crystal & space group & functional & states at the Fermi level [per eV per atom] \\
\hline
B1 Ni2 Zn1 & C2/m & r2SCAN & 0.34 \\
In1 N2 P1 Zr4 & P$\bar{6}$m2 & r2SCAN & 0.29 \\
Ir1 S8 Ti3 & R$\bar{3}$m & r²SCAN+rVV10 & 0.47 \\
Al3 Au2 Hf1 Ir1 Ti2 & Amm2 & r2SCAN & 0.53 \\